Simulation summary

When the (001) face of CoNi2Si6 [Immm, orthorhombic] (11.3 Å slab) is calculated with DFT-LDA, the density of states within about 0.2 eV of the Fermi energy is 0.218 states/eV per atom.
When the (311) face of gold (13.8 Å slab) is calculated with PBE+D3(BJ), the density of states within about 0.2 eV of the Fermi energy is 0.298 states/eV per atom.
When C49-titanium disilicide is calculated with DFT-LDA, the density of states within about 0.2 eV of the Fermi energy is 0.267 states/eV per atom.
When the (11-20) surface of WMo3N4 [P-6m2] (5.7 Å film) is calculated with GGA-PBE, the density of states within about 0.2 eV of the Fermi energy is 0.570 states/eV per atom.
We ran DFT-LDA on the (010) face of ordered NiGe0.5Si0.5 [P21/m, monoclinic] (8.4 Å slab) and found that its density of states within about 0.2 eV of the Fermi energy is 0.446 states/eV per atom.
We ran DFT-LDA on CaF2-type nickel disilicide and found that its density of states within about 0.2 eV of the Fermi energy is 0.295 states/eV per atom and its average Fermi velocity is 6.769 10⁵ m/s.
We ran r²SCAN on the (100) surface of TiMoN [Imma] (6.2 Å film) and found that its density of states within about 0.2 eV of the Fermi energy is 0.666 states/eV per atom.
When the (100) face of AsSiTa [P4/nmm, tetragonal] (5.2 Å slab) is calculated with DFT-LDA, the density of states within about 0.2 eV of the Fermi energy is 0.886 states/eV per atom.
When the (001) surface of Ta2NbC3 [Immm] (9.4 Å film) is calculated with GGA-PBE, the density of states within about 0.2 eV of the Fermi energy is 0.393 states/eV per atom.
We ran PBE+D3(BJ) on BrC2ILa2 [Cm, monoclinic] and found that its density of states within about 0.2 eV of the Fermi energy is 0.330 states/eV per atom.
We ran r²SCAN on the (110) surface of ZrSi2 [Cmcm] (10.7 Å film) and found that its density of states within about 0.2 eV of the Fermi energy is 0.309 states/eV per atom.
When ordered FeSe0.5Te0.5 [P-6m2, hexagonal] is calculated with GGA-PBEsol, the density of states within about 0.2 eV of the Fermi energy is 1.001 states/eV per atom, the spin polarization near EF is -25.80 %, the largest single-site spin moment (m_max) is 1.659 Bohr magnetons, the VRH shear modulus G is 41.24 GPa, the polycrystalline Young's modulus (Hill) is 107.0 GPa and the elastic stiffness constant C11 is 135.7 GPa.
When a 2D form of PbSe3Sn [P3m1, trigonal] (number of layers: 2) is calculated with r²SCAN+rVV10, the density of states within about 0.2 eV of the Fermi energy is 0.262 states/eV per atom.
When a (100)-cut slab of Si6Ti2W (t_film ≈ 8 Å, surface ∥ parent {001}_tet, Al replacing the outermost Si) is calculated with GGA-PBEsol, the density of states within about 0.2 eV of the Fermi energy is 0.337 states/eV per atom.
We ran GGA-PBE on the (100) face of Ge2HfSi2Ti [C2, monoclinic] (4.4 Å slab) and found that its density of states within about 0.2 eV of the Fermi energy is 0.664 states/eV per atom.
When ordered Si0.5Ge0.25Sn0.25 [P3m1, trigonal] is calculated with GGA-PBE, the density of states within about 0.2 eV of the Fermi energy is 0.112 states/eV per atom.
We ran vdW-DF-cx on the (100) face of cobalt monoboride [Pnma, orthorhombic] (10.2 Å slab) (remark: doubtful) and found that its density of states within about 0.2 eV of the Fermi energy is 0.543 states/eV per atom.
We ran DFT-LDA on a 2D form of FeMnSSe [Pmm2, orthorhombic] (number of layers: 2) (remark: doubtful: the cells may be in different spin or electronic states, so their differences needn't come from the stated change) and found that its density of states within about 0.2 eV of the Fermi energy is 0.742 states/eV per atom, its spin polarization near EF is 60.16 % and its largest single-site spin moment (m_max) is 2.855 Bohr magnetons.
We ran r²SCAN+rVV10 on CoPtSi4 [R-3m, rhombohedral] and found that its density of states within about 0.2 eV of the Fermi energy is 0.176 states/eV per atom.
When a (101)-cut slab of titanium dihydride (around 8 angstroms thick, outermost hydrogen swapped out for chlorine) is calculated with SCAN, the density of states within about 0.2 eV of the Fermi energy is 0.347 states/eV per atom.
We ran GGA-PBEsol on AlNZr2 [P63/mmc, hexagonal] and found that its density of states within about 0.2 eV of the Fermi energy is 0.383 states/eV per atom.
We ran BLYP on the (010) face of FeNiPd [Imm2, orthorhombic] (8.8 Å slab) and found that its density of states within about 0.2 eV of the Fermi energy is 1.016 states/eV per atom, its spin polarization near EF is -69.69 % and its largest single-site spin moment (m_max) is 3.147 Bohr magnetons.
We ran DFT-LDA on the (001) face of gamma-CuTi [P4/nmm, tetragonal] (17.8 Å slab) and found that its density of states within about 0.2 eV of the Fermi energy is 0.968 states/eV per atom.
When a (111)-cut slab of indium metal (around 10 angstroms thick, outermost indium swapped out for lead) is calculated with GGA-PBE (remark: doubtful), the density of states within about 0.2 eV of the Fermi energy is 0.457 states/eV per atom.
We ran DFT-LDA on the (100) face of Pt2Mo-type Ni2V (7.5 Å slab) and found that its density of states within about 0.2 eV of the Fermi energy is 1.106 states/eV per atom.
When CoFe3NiPd [Amm2, orthorhombic] is calculated with GGA-PBEsol, the density of states within about 0.2 eV of the Fermi energy is 0.858 states/eV per atom, the spin polarization near EF is -53.03 % and the largest single-site spin moment (m_max) is 2.772 Bohr magnetons.
We ran DFT-LDA on rock-salt thorium monosulphide and found that its density of states within about 0.2 eV of the Fermi energy is 0.648 states/eV per atom.
When the (100) face of Ni3Pd2 [C2/m, monoclinic] (11.2 Å slab) is calculated with GGA-PBEsol, the density of states within about 0.2 eV of the Fermi energy is 1.710 states/eV per atom, the spin polarization near EF is -80.03 % and the largest single-site spin moment (m_max) is 0.879 Bohr magnetons.
When the (0001) face of α-zirconium (15.5 Å slab) is calculated with revPBE, the density of states within about 0.2 eV of the Fermi energy is 1.348 states/eV per atom.
We ran DFT-LDA on a 2D form of Ge2SiTe2Zn [R3m, rhombohedral] (number of layers: 2) and found that its density of states within about 0.2 eV of the Fermi energy is 0.276 states/eV per atom.
We ran GGA-PBE on the (100) surface of MgCu2SnSe4 [C2/m] (6.3 Å film) and found that its density of states within about 0.2 eV of the Fermi energy is 0.451 states/eV per atom.
When the (100) surface of LaNi2SnSi [I4mm] (4.3 Å film) is calculated with GGA-PBE, the density of states within about 0.2 eV of the Fermi energy is 0.682 states/eV per atom.